Formula, Symmetry, System, Method, Remark, Average electron effective mass [m₀], experiment
Au2BiInO4, No. 164, -, GGA-PBEsol, doubtful: the gap is so narrow that the bands may be inverted, 0.43, -
Sn4S5Se3, No. 8, -, GLLB-SC, -, 0.38, -
SnSe, No. 63, -0.5% uniaxial strain along [100], optB88-vdW, -, 0.23, -
Hf3ZrO8, No. 111, -, WC, -, 0.85, -
MgZn3O4, No. 156, -2.4% biaxial strain in the (0001) plane, GGA-PBEsol, -, 0.20, -
Sc3TaO7, No. 65, -, mBJ, doubtful, 0.92, -
SnGe3Si2N8, Pm, -, LDA, -, 0.32, -
ZnSn3O4, No. 99, -, r2SCAN+rVV10, doubtful, 0.54, -
18R-ZnS, R3m, -0.5% uniaxial strain along [0001], WC, -, 0.17, unstrained ZnS (phase not stated): electron mass = 0.27 m_e
MgCd2ZnO4, No. 156, -1% biaxial strain in the (11-20) plane, GGA-PBE, -, 0.12, -
NaLiCu2Te2, No. 164, -, LDA, -, 0.09, -
ZnInGaTe4, C2, +1.5% biaxial strain in the (001) plane, LAK, doubtful, 0.25, -